Compound  Space group  Method  Result
ZnCdO2  Cm  MACE-MPA-0 (machine-learned potential)  volume 14.6 A^3/atom
NbZr2N3  Immm  GGA-PBE  density of states within about 0.2 eV of the Fermi energy 0.358 states/eV per atom